Calculated properties

Q: What does r²SCAN-D4//ωB97X-D3(BJ) give for the gas-phase dissociation EtOH → CH2CH2OH + H (parent molecule: ethanol) (remark: not checked against measurements)?
A: The bond dissociation energy at 0 K is 4.09 eV.

Task: estimate the r2SCAN result for V on Rh's site in Rh [Fm-3m].
Answer: defect relaxation volume (216-site supercell) -1.0 Å3, d_min(defect–Rh) 2.65 Å and net atomic charge of the V defect atom from Bader analysis 1.30 e

Q: What does PBEsol on r²SCAN+rVV10 geometries give for perovskite BaTiO3 ((110) film clamped to the lattice of SrRuO3, space group Amm2, pseudocubic axes a ≤ b) (remark: not checked against measurements)?
A: The mean Born dynamical charge of barium in the a direction is 2.82 e, the site-averaged b-axis Born effective charge of barium is 2.82 e, the Born effective charge along c averaged over all Ba ions is 2.77 e, the mean Born dynamical charge of titanium in the a direction is 6.21 e, the site-averaged b-axis Born effective charge of titanium is 6.21 e and the Born effective charge along c averaged over all Ti ions is 7.04 e.

Q: What does HISS give for O vacancy in amorphous In–Ga–Zn–O with a cation ratio In:Ga:Zn of 1:4:1 (simulation cell of 174 atoms, sample ID 1, Fermi level at the conduction band bottom, energies vs. ½O2) (remark: a learned potential made the glass; not checked against measurements; corrected for the glass's own relaxation)?
A: The site-minimum formation energy, charge 0 is 3.01 eV.

Task: estimate the PBEsol at r²SCAN's lattice result for the C_O-Hf_Ga complex in beta-Ga2O3 [#12] (charge -1, at a 6-fold site of Ga and a 4-fold site of O, C1 symmetry, local vibrational mode: the only one, mainly a stretch of Ga-C) (remark: its lab check passed, but had no case like this).
Answer: harmonic vibrational wavenumber 909 cm⁻¹

Q: What does transition-state theory on optB88-vdW//r²SCAN+rVV10 (no better than guessing on published processes) give for the initial uptake of bis(diethylamino)silane with no inhibitor on W(110) (clean) vs. a-SiO2 (4.1 OH nm⁻²) (precursor supplied at 10 Pa) (remark: r2SCAN+rVV10 missed its lab check on sticking probabilities; first steps on ideal surfaces, not a film's selectivity; one patch of a glass that a learned potential made; the reference surface relaxed to a lower form; the slab has a lower form; this approach missed its lab check on selectivity; uptake on W(110) may be too high)?
A: The log10 of the relative uptake rate on W(110) versus SiO2 at 150 °C is 0.0, the log10 of the relative uptake rate on W(110) versus SiO2 at 250 °C is 0.0 and the log10 of the relative uptake rate on W(110) versus SiO2 at 350 °C is 0.3.

Task: estimate the rev-vdW-DF2 result for an ordered monolayer of the thiol C11H24S (R-SH → RS* + ½ H2, R = undecyl) on bare Pt(111) (remark: not checked against measurements; a small difference, which magnifies errors).
Answer: reaction energy per additional molecule as coverage goes from 3.75 to 4.28 nm⁻² (negative if favourable) -1.9 eV and reaction energy per additional molecule as coverage goes from 4.28 to 5.00 nm⁻² (negative if favourable) -1.4 eV

Q: What does r²SCAN+rVV10 give for a surface N atom (bonded to H and Si, and to B of the adsorbate; donating an H bond to N; level with the adsorbate-free surface's top heavy atom) beside the adsorbed product of the step N-BCl2* + NH3 → N-BCl(NH2)* + HCl (earlier: BCl3 binds at N-H and loses Cl as HCl) on β-Si3N4 (0001) facet functionalized with NH2 at 6.0/nm² and NH at 6.0/nm² (surface coverage 0.67 nm⁻²) (remark: the product may have lower forms)?
A: The internuclear distance of the nitrogen-hydrogen bond is 1.02 Å, the internuclear distance of the nitrogen-silicon bond is 1.73 Å, the length of the N-B bond to the adsorbed species is 1.41 Å and the H···N distance of the donated hydrogen bond is 2.01 Å.